Calculated properties

According to DFT (PBEsol), the (110) BaZn2 surface (Imma) (film thickness 8.4 Å) has a density of states within about 0.2 eV of the Fermi energy of 0.765 states/eV per atom.

At the DFT (r2SCAN) level, the (010) SrRuSi2 surface (P21/m) (film thickness 8.1 Å) shows a density of states within about 0.2 eV of the Fermi energy of 0.581 states/eV per atom.

At the hybrid DFT (HSE06) level, the (101) NiAuIn4 surface (P4/mmm) (film thickness 11.0 Å) shows a density of states within about 0.2 eV of the Fermi energy of 0.450 states/eV per atom.

At the r2SCAN+SOC level, the (010) surface of Y6PtZn5 (Cmmm) (14.9 Å film) shows a density of states within about 0.2 eV of the Fermi energy of 0.632 states/eV per atom.

According to DFT (PBEsol), the (100) surface of Pt2GeSn (Pmmn) (11.9 Å film) (remark: doubtful) has a density of states within about 0.2 eV of the Fermi energy of 0.360 states/eV per atom.

According to DFT (PBEsol), the (11-20) LuPtP surface (P-6m2) (film thickness 6.1 Å) has a density of states within about 0.2 eV of the Fermi energy of 0.358 states/eV per atom.

According to DFT (PBEsol), the (110) surface of Mg5PdCu4 (P4/mmm) (6.6 Å film) has a density of states within about 0.2 eV of the Fermi energy of 0.392 states/eV per atom.

At the SG4 level, the (110) Ir3Pt surface (P4/mmm) (film thickness 7.7 Å) shows a density of states within about 0.2 eV of the Fermi energy of 1.315 states/eV per atom.

According to hybrid DFT (HSE06), ZrIrCu (Cmcm) has a density of states within about 0.2 eV of the Fermi energy of 0.474 states/eV per atom.

At the rev-vdW-DF2 level, a two-dimensional (2D) nanosheet of WSnS4 (C2/m) (4 layers thick) shows a density of states within about 0.2 eV of the Fermi energy of 0.348 states/eV per atom.

At the DFT-LDA level, YZrZn2 (Fm-3m) shows a density of states within about 0.2 eV of the Fermi energy of 1.119 states/eV per atom and an average v_F of 2.315 10⁵ m/s.

At the mBEEF level, a (010) film of TiNiCu2 (about 8 Å thick (on the ordered crystal's own axes), with Pt for the outermost Cu) (remark: doubtful: the cells may differ in a second way, such as a distortion that only some of them made, so their differences needn't come from the stated change) shows a density of states within about 0.2 eV of the Fermi energy of 0.678 states/eV per atom.

At the hybrid DFT (HSE06) level, the (11-20) Cr2RhN surface (R3m) (film thickness 8.0 Å) shows a density of states within about 0.2 eV of the Fermi energy of 0.510 states/eV per atom.

At the DFT (PBEsol) level, the (110) Fe5Co2Pt2Ni surface (P4mm) (film thickness 7.6 Å) shows a density of states within about 0.2 eV of the Fermi energy of 0.960 states/eV per atom and a largest local spin magnetic moment μ_spin of 3.165 Bohr magnetons.

At the rev-vdW-DF2 level, the (100) surface of RuB (I41md) (8.5 Å film) shows a density of states within about 0.2 eV of the Fermi energy of 0.687 states/eV per atom.

According to hybrid DFT (HSE06), the (10-10) surface of HfPdAs (P-62m) (5.7 Å film) has a density of states within about 0.2 eV of the Fermi energy of 0.661 states/eV per atom.